InGaZnO₄ in a low-density amorphous state at 5.53 g/cm³, O atom (bonded to 1 In, 1 Ga and 1 Zn; 2.71 Å from the defect) at an O vacancy (charge 0; the missing O was bonded to 1 In, 2 Ga and 1 Zn; nearest metals Zn at 1.5 Å, Ga at 1.7 Å, Ga at 2.3 Å, In at 2.4 Å and Ga at 3.7 Å) by HSE06 on r2SCAN geometries (remark: such values missed their lab check; a learned potential made the glass) -> quadrupole coupling C_Q of ¹⁷O 4.42 MHz